Within r2SCAN+rVV10, CrIn$_{31}$Sn$_{16}$Se$_{16}$ (P2) is found to have an energy of formation of -0.27 eV/atom.
Within r2SCAN+rVV10, carobbiite (KF) is found to have an energy of formation of -2.98 eV/atom. Experiment gives it a formation enthalpy of -569 kJ/mol (298 K).
Within r2SCAN+rVV10, Mg$_5$In$_3$ (Fmmm) is found to have an energy of formation of -0.12 eV/atom.
Within r2SCAN+D4, gray antimony (Sb) is found to have an energy of formation of 0.00 eV/atom. Measurements on Sb (amorphous, IV explosive) find a formation enthalpy of 2.54 kcal/mol, or 0.11 eV/atom (298 K).
SrCa$_7$Ce$_8$Re$_8$H$_{48}$ (F$\bar{4}$3m) was studied in r2SCAN, where its energy of formation equals -0.60 eV/atom.
Within r2SCAN, NiAuIn (Imma) is found to have an energy of formation of -0.16 eV/atom.
BaAu$_3$Si$_2$ (Pnma) was studied in r2SCAN, where its energy of formation equals -0.38 eV/atom.
Within r2SCAN+rVV10, pyrite-type PdSe$_2$ is found to have an energy of formation of -0.30 eV/atom.
Sr2Pd6As (Fm-3m) was studied in r2SCAN, where its energy of formation equals -0.66 eV/atom.
Within PBEsol, MgHfIr$_2$ (Fm$\bar{3}$m) is found to have an energy of formation of -0.78 eV/atom.
CoPd7Si8 (P-1) was studied in r2SCAN, where its energy of formation equals -0.49 eV/atom.
LiYSc$_2$Te$_4$ (I4/mmm) was studied in r2SCAN+rVV10, where its energy of formation equals -1.40 eV/atom.
Within r2SCAN+rVV10, Hf4ZrN4 (I4/m) is found to have an energy of formation of -1.80 eV/atom.
Y3N2 (R-3m) was studied in r2SCAN, where its energy of formation equals -1.54 eV/atom.
DySbTe$_2$Se (R3m) was studied in r2SCAN+rVV10, where its energy of formation equals -1.04 eV/atom.
Within r2SCAN+rVV10, ZnGaSnSb$_3$ (Cm) is found to have an energy of formation of -0.12 eV/atom.
Within r2SCAN, LaNb$_8$O$_{14}$ (Pbam) is found to have an energy of formation of -2.78 eV/atom.
FeSi4P4 (P1) was studied in r2SCAN+rVV10, where its energy of formation equals -0.28 eV/atom.
Within r2SCAN+rVV10, Rb$_2$VO$_3$ (Cmcm) is found to have an energy of formation of -2.38 eV/atom.
Ti$_5$CO$_2$N$_2$ (R$\bar{3}$m) was studied in r2SCAN, where its energy of formation equals -2.08 eV/atom.
La$_3$SbO$_3$ (C2/m) was studied in HSE06, where its energy of formation equals -2.97 eV/atom.
Within HSE06, BaSnS$_3$ (Pnma) is found to have an energy of formation of -1.23 eV/atom.
K$_2$SnSe$_2$ (P2$_1$/c) was studied in r2SCAN+rVV10, where its energy of formation equals -1.04 eV/atom.
Within r2SCAN+rVV10, YScAl (Cmcm) is found to have an energy of formation of -0.32 eV/atom.